DFT results

potassium thallium cadmium chloride (K2Tl2CdCl6) (space group C2/m, monoclinic) by r2SCAN+rVV10 -> centroid of the occupied Cd 4d PDOS (E_VBM = 0) -6.90 eV, Cl 3p orbital occupancy per atom 5.6, centroid of the occupied Cl 3p PDOS (E_VBM = 0) -1.65 eV
As4 Ge2 Sr3 (space group C2/c, monoclinic) by r2SCAN+rVV10 -> centroid of the occupied As 4p PDOS (E_VBM = 0) -1.76 eV
Rb2GeTeSeS (space group C2/m) by r2SCAN+rVV10 -> centroid of the occupied S 3p PDOS (E_VBM = 0) -2.74 eV
Br1 Ce1 I2 (space group P21/m, monoclinic) by r2SCAN+U -> centroid of the occupied Br 4p PDOS (E_VBM = 0) -2.57 eV
K2NpBr6 (space group P-31m) by r2SCAN+rVV10 -> centroid of the occupied Br 4p PDOS (E_VBM = 0) -1.58 eV
potassium lead copper chloride (K2PbCuCl6) (space group P21/c, monoclinic) by r2SCAN+U+rVV10 -> centroid of the occupied Cu 3d PDOS (E_VBM = 0) -3.82 eV, Cl 3p orbital occupancy per atom 5.6, centroid of the occupied Cl 3p PDOS (E_VBM = 0) -2.12 eV
1T-Gd2CCl2 by r2SCAN+rVV10 -> centroid of the occupied Cl 3p PDOS (E_VBM = 0) -3.86 eV
Pb2CrCl6 (space group P21/c) by r2SCAN+U+rVV10 -> centroid of the occupied Cl 3p PDOS (E_VBM = 0) -3.26 eV
C8H12ClCu (space group P-1, triclinic) by r2SCAN+rVV10 -> centroid of the occupied Cl 3p PDOS (E_VBM = 0) -2.77 eV
cesium gadolinium copper sulfide (Cs2Gd4Cu4S9) (space group C2/m, monoclinic) by r2SCAN -> centroid of the occupied Cu 3d PDOS (E_VBM = 0) -1.85 eV, S 3p orbital occupancy per atom 4.9, centroid of the occupied S 3p PDOS (E_VBM = 0) -3.13 eV
barium bismuth sulfide (Ba2Bi2S5) (space group C2/m, monoclinic) by r2SCAN+rVV10 -> centroid of the occupied S 3p PDOS (E_VBM = 0) -2.02 eV
cesium sodium neptunium sulfide (Cs3NaNp3S8) (space group R-3m, rhombohedral) by r2SCAN+rVV10 -> centroid of the occupied S 3p PDOS (E_VBM = 0) -1.90 eV
cesium thorium selenide (Cs2ThSe3) (space group C2/m, monoclinic) by r2SCAN+rVV10 -> centroid of the occupied Se 4p PDOS (E_VBM = 0) -1.09 eV
rubidium samarium mercury telluride (RbSmHgTe3) (space group Cmcm, orthorhombic) by r2SCAN+rVV10 -> centroid of the occupied Te 5s PDOS (E_VBM = 0) -10.65 eV, Te 5p orbital occupancy per atom 4.8, centroid of the occupied Te 5p PDOS (E_VBM = 0) -1.88 eV
Fr1 Mg1 Sb1 Te3 (space group P21/m, monoclinic) by r2SCAN+rVV10 -> centroid of the occupied Te 5p PDOS (E_VBM = 0) -1.79 eV
cesium cadmium hafnium sulfide (Cs2CdHfS4) (space group Fddd, orthorhombic) by r2SCAN+rVV10 -> centroid of the occupied S 3p PDOS (E_VBM = 0) -1.18 eV
rubidium lithium plutonium sulfide (RbLiPu2S4) (space group Cmcm, orthorhombic) by r2SCAN -> centroid of the occupied S 3p PDOS (E_VBM = 0) -3.06 eV
potassium sodium indium iodide (KNa2In3I6) (space group C2/m, monoclinic) by r2SCAN+rVV10 -> centroid of the occupied I 5p PDOS (E_VBM = 0) -2.19 eV
potassium thallium copper bromide (KTlCu2Br4) (space group I222, orthorhombic) by r2SCAN+rVV10 -> centroid of the occupied Cu 3d PDOS (E_VBM = 0) -1.16 eV, Br 4p orbital occupancy per atom 5.5, centroid of the occupied Br 4p PDOS (E_VBM = 0) -3.07 eV
As1 Cu1 Se1 (space group Pbcn, orthorhombic) by r2SCAN -> centroid of the occupied Se 4p PDOS (E_VBM = 0) -4.23 eV
manganese protactinium selenide (MnPa2Se6) (space group P21/c, monoclinic) by r2SCAN -> centroid of the occupied Se 4p PDOS (E_VBM = 0) -3.21 eV
rubidium thallium mercury bromide (Rb2Tl2HgBr6) (space group C2/m, monoclinic) by r2SCAN+rVV10 -> centroid of the occupied Hg 5d PDOS (E_VBM = 0) -5.75 eV, Br 4p orbital occupancy per atom 5.6, centroid of the occupied Br 4p PDOS (E_VBM = 0) -1.60 eV
strontium bismuth copper sulfide (SrBi3CuS6) (space group Pmc21, orthorhombic) by r2SCAN -> centroid of the occupied S 3p PDOS (E_VBM = 0) -3.02 eV
Br2 Cl4 Cs2 W1 (space group I4/mmm, tetragonal) by r2SCAN+U+rVV10 -> centroid of the occupied Cl 3p PDOS (E_VBM = 0) -2.60 eV